First-principles data

| crystal | space group | system | functional | remark | result | expt. |
|---|---|---|---|---|---|---|
| (1 0 0)-oriented Ca2MoO5 surface | C2 | 12.9 Å thin film | HSE06 | - | surface energy 1.02 J/m2 | - |
| titanium disulfide | I4_1/amd | palladium substituting for titanium (Pd_Ti), sublattice concentration 1/8 | GFN1-xTB (tight binding) | - | calculated widest gap near the Fermi level 0.231 eV; calculated gap between filled and empty levels 0.231 eV | undoped TiS2 (1T, P-3m1): band gap = 0.17 eV |
| SrRh5P2 | Immm | - | optB86b-vdW | doubtful: it includes the strain energy of another functional's geometry | formation energy -0.68 eV/atom | - |
| (1 1 0)-oriented PtNiCu3 surface | Imm2 | 4.2 Å thin film | PBEsol | - | surface energy 1.78 J/m2 | - |
| BaCuS2 | P4/mmm | - | HSE06 | - | calculated band gap 0.00 eV | - |
| (0 0 1)-oriented yttrium scandate surface | Pnma | 8.1 Å thin film | HSE06 | - | calculated band gap 5.04 eV | YScO3 (phase not stated): band gap = 5.8 eV (film, co-sputtered on Ge) |
| γ-zirconium monohydride | - | hafnium substituting for zirconium (Hf_Zr), 25% Hf-doped | PBEsol | - | density of states within about 0.4 eV of the Fermi level 0.529 states/eV per atom | - |
| Mg3Ga2SnO8 | Cm | neutral oxygen monovacancy (V_O) (site 2 of 8), cell size N_atoms = 28 | PBEsol | - | calculated widest gap near the Fermi level 1.106 eV; calculated gap between filled and empty levels 1.106 eV | - |
| MnAl10Au2 | C2/m | two solute atoms far from each other | LDA | - | density of states within about 0.4 eV of the Fermi level 0.511 states/eV per atom; spin polarisation near the Fermi level -7.03 %; net spin moment of the cell 0.535 μB; largest spin moment on one atom 0.505 μB | - |
| CdZn5SeTe5 | P3m1 | neutral selenium antisite on the tellurium site (Se_Te) (site 3 of 5), cell size N_atoms = 36 | r2SCAN | - | mean outward shift of the defect site's first shell of neighbours -0.137 Å; largest shift of a host atom 0.147 Å | - |
| MoSi2-type Au2Al | - | antimony substituting for aluminum (Sb_Al), sublattice concentration 1/9 | r2SCAN | - | density of states within about 0.4 eV of the Fermi level 0.255 states/eV per atom | - |
| In2AlAs3 | P-3m1 | neutral aluminum antisite on the arsenic site (Al_As) (next to 6 In), cell size N_atoms = 24 | HSE06 | - | density of states within about 0.4 eV of the Fermi level 0.339 states/eV per atom | - |
| CrRh7 | Fm-3m | - | PBEsol | - | density of states within about 0.4 eV of the Fermi level 1.146 states/eV per atom; spin polarisation near the Fermi level 15.33 %; largest spin moment on one atom 2.172 μB | - |
| (1 0 0)-oriented BaZn3Ga surface | I4mm | 4.5 Å thin film | PBEsol | - | density of states within about 0.2 eV of the Fermi level 0.733 states/eV per atom | - |
| (0 0 1)-oriented Au4Al surface | I4/m | 9.5 Å thin film | PBEsol | - | density of states within about 0.2 eV of the Fermi level 0.362 states/eV per atom | - |
| MgCdHg3S5 | R3m | selenium substituting for sulfur (Se_S) (next to 1 Cd and 3 Hg), sublattice concentration 1/20 | r2SCAN | - | substitution energy 0.06 eV | - |